Computed values

LAK gives Pb7GaSn [P312, #149] a formation enthalpy of 0.08 eV atom⁻¹.
r2SCAN+rVV10 predicts that a lead substitutional on indium (site 1 of 2) in InGaPAs [P2, #3] (1-in-6 replacement) (remark: doubtful: it includes the strain energy of another functional's geometry) has a ΔE_sub of 1.64 eV.
rev-vdW-DF2 gives Sn3Te2S2 [C2/m, #12] a DOS near EF (about ±0.2 eV) of 0.478 states/eV per atom, a shear modulus (VRH average) of 13.30 GPa, a VRH Young's modulus of 34.36 GPa, a Poisson's ratio (Voigt–Reuss–Hill average) of 0.292, a longitudinal wave velocity of the polycrystalline aggregate of 2.933 km s⁻¹ and a polycrystalline transverse sound velocity of 1.590 km s⁻¹.
AM05 predicts that NiFe [R3m, #160] has a DOS near EF (about ±0.4 eV) of 1.154 states/eV per atom, a spin polarization near the Fermi level of -41.57 % and a largest local magnetic moment (spin contribution) of 2.501 Bohr magnetons. As measured, Fe0.5Ni0.5 (alloy, Fm-3m) has an ordered moment of 2.6 μB (for Fe, neutron diffraction and magnetometry).
DFT (r2SCAN) gives a (001)-oriented surface of WV2O6 [P42/mnm, #136] (8.6 Å thick film) a DOS near EF (about ±0.2 eV) of 0.339 states/eV per atom, a spin polarization near the Fermi level of 100 % and a largest local magnetic moment (spin contribution) of 1.730 Bohr magnetons.
hybrid DFT (HSE06) gives a phosphorus substitutional on magnesium in calcium titanate-type magnesium aluminate (doped with 25% phosphorus) a cell length a of 2.782 angstrom, a lattice constant b of 9.246 angstrom, a cell length c of 9.651 angstrom, a mean distance between the dopant and its 6 nearest neighbours of 2.328 angstrom and a change in average atomic volume of 4.468 %.
mTASK gives a (0001)-oriented surface of Lu2O3 (lutetium oxide) [R-3c, #167] (9.8 Å thick film) an IP of 2.87 eV.
hybrid DFT (HSE06) gives the (10-11) surface of Nb4VSn2 [R-3m] (8.0 Å film) a magnetization M of 0.09 μB per atom.
hybrid DFT (HSE06) gives a (100)-oriented surface of HgSe (mercury selenide) [Pmn21, #31] (3.9 Å thick film) an average nearest-neighbor distance of 2.564 angstrom, a slab thickness d between the centres of the outermost atoms of 2.412 angstrom and a shortest interatomic contact of 2.564 angstrom.
DFT (r2SCAN) gives a (110)-oriented surface of TiTaPtAl3 [Amm2, #38] (8.2 Å thick film) an average nearest-neighbor distance of 2.637 angstrom, a slab thickness d between the centres of the outermost atoms of 7.075 angstrom and a shortest interatomic contact of 2.499 angstrom.
optB88-vdW predicts that the (101) surface of YB4 [P4/mbm] (6.9 Å film) has a workfunction of 4.15 eV. In the lab, YB4 (phase not stated) shows a work function of 3.2 eV (1530 to 1890 K, Richardson value, powder cathode on Ta after conditioning, thermionic emission).
DFT (PBEsol) predicts that Cs2CaZn2SeS3 [Cm] has a hole effective mass (harmonic mean over directions) of 0.674 mₑ, a shear modulus (VRH average) of 18.59 GPa, a VRH Young's modulus of 46.57 GPa, an ω_max(Γ) of the simulation cell of 315.6 cm-1, a mixing energy relative to Cs2CaZn2S4 and Cs2CaZn2Se4 in the C2/m structure of 0.298 meV atom⁻¹ and a Poisson's ratio (Voigt–Reuss–Hill average) of 0.253.
hybrid DFT (HSE06) predicts that a neutral B-on-P antisite in LaCo2BP [I4mm] (25-atom cell) has a DOS near EF (about ±0.4 eV) of 0.370 states/eV per atom.
LAK predicts that SrGaSiH [P3m1, #156] has a calculated direct gap Eg,dir of 1.674 eV.
HISS predicts that an ultrathin sheet of InBiS has a calculated largest spacing between adjacent energy levels near the Fermi level of 2.172 eV and a calculated E_gap (HOMO-LUMO) of 2.172 eV.
r2SCAN+SOC predicts that Ti substituting for Ta in theta-TaN [P-6m2] (1 in 18) has a DOS near EF (about ±0.4 eV) of 0.225 states/eV per atom.